r²SCAN run on IrGa3 (space group P42/mnm) finished: ρ = 9.49 g/cc, atomisation energy per atom = 4.29 eV atom⁻¹
r²SCAN run on hexagonal BaCaGa4 (space group P6/mmm) finished: ρ = 4.93 g/cc, formation energy ΔE_cp relative to the most competing phases = 13 meV/atom, atomisation energy per atom = 3.16 eV atom⁻¹, electronic density of states at the Fermi level N(E_F) = 0.47 per eV per atom